Compound, Symmetry, Theory, Result
BiPoBr, No. 156, r2SCAN+rVV10, E_f -0.50 eV per atom
ZnTi₂P₃O₁₂, No. 167, r2SCAN+U, closest P–O contact distance 1.52 Å; closest Ti–O contact distance 1.91 Å; closest Zn–O contact distance 2.16 Å
calcium metatantalate, No. 162, r2SCAN, B/G 2.08; longitudinal wave velocity 5.23 km/s; shear sound velocity 2.83 km/s; average sound velocity 3.16 km/s; Debye temperature 397 K; glass limit of κ_lat 1.1 W/m·K
HfTiRh2, P4/mmm, r2SCAN, "ε″ (interband, 0.5 eV) 32; ε″ (interband, 0.75 eV) 25; ε″ (interband, 1 eV) 21; ε″ (interband, 1.25 eV) 22; ε″ (interband, 1.5 eV) 19; ε″ (interband, 2 eV) 16"
GaOsSc₂, No. 123, r2SCAN, bandwidth of hyperbolic dispersion 0.07 eV; mean imaginary dielectric constant ε₂ due to interband transitions at wavelengths of 800 to 2500 nm 12
Th₄Ge₃N₂, No. 12, r2SCAN, real part of the relative permittivity at 633 nm 7.0; imaginary permittivity ε″ at 633 nm 14
In₁₂PdY₄, No. 229, r2SCAN, closest Pd–In contact distance 2.66 Å; first-neighbor distance r(In–In) 3.09 Å; closest Y–In contact distance 3.31 Å
HgNa₂SiS₄, No. 82, r2SCAN+rVV10, Si-site Vzz 1.30 ×10²¹ V/m²; asymmetry parameter of the electric field gradient at Si 0.00; S-site Vzz 10.5 ×10²¹ V/m²; asymmetry parameter of the electric field gradient at S 0.84; abs(CQ) for S 17.6 MHz; maximum sulfur nuclear quadrupole resonance (NQR) frequency 9.77 MHz